Computed values

According to DFT (r2SCAN), HfZrN2 (space group R-3m) has a formation energy of -1.9 eV atom⁻¹.
At the r2SCAN+rVV10 level, chalcopyrite AgGaS2 shows a formation energy of -0.6 eV atom⁻¹. As measured, it has a formation enthalpy of -302.8 kJ/mol (298 K, EMF).
At the hybrid DFT (HSE06) level, MgZnTeSe (space group R3m) shows a formation energy of -1.0 eV atom⁻¹.
According to DFT (r2SCAN), Ta2Ni3Se8 (space group Pbam) has a formation energy of -0.7 eV atom⁻¹.
At the r2SCAN+rVV10 level, NdBiAl2O6 (space group Imm2) shows a formation energy of -3.0 eV atom⁻¹.
At the DFT (r2SCAN) level, Ca2PbGeN4 (space group Pmn2_1) shows a formation energy of -0.4 eV atom⁻¹.
According to DFT (r2SCAN), CaZrMn4Si4 (space group P4/mmm) has a formation energy of -0.5 eV atom⁻¹.
At the r2SCAN+rVV10 level, Ca3Rh2Bi3 (space group P4/mmm) shows a formation energy of -0.7 eV atom⁻¹.
At the DFT (r2SCAN) level, Nd3TmO6 (space group R-3) shows a formation energy of -3.7 eV atom⁻¹.
According to hybrid DFT (HSE06), Mg3BN3 (space group P63/mmc) has a formation energy of -0.9 eV atom⁻¹.
According to DFT (r2SCAN), In3Se2S2 (space group C2/m) has a formation energy of -0.7 eV atom⁻¹.
At the DFT (r2SCAN) level, Ba3LaO4 (space group C2/m) shows a formation energy of -2.8 eV atom⁻¹.
According to DFT (r2SCAN), Ni3Sn (space group P63/mmc) has a formation energy of -0.1 eV atom⁻¹. Experiment gives it a formation enthalpy of -99.6 kJ/mol (LT, 298 K, nominal composition Ni0.74Sn0.26, tin solution calorimetry).
According to DFT (r2SCAN), SrNd2O4 (space group Fd-3m) has a formation energy of -3.4 eV atom⁻¹.
According to PBE0, geikielite (MgTiO3) has a formation energy of -3.1 eV atom⁻¹. When MgTiO3 (R-3) is measured, the formation enthalpy is -1572.6 kJ/mol, or -3.2598 eV/atom (trigonal, 298 K).
According to rev-vdW-DF2, rhombohedral Al4C3 has a formation energy of -0.2 eV atom⁻¹. As measured, Al4C3 (R-3m) has a formation enthalpy of -209 kJ/mol (298 K).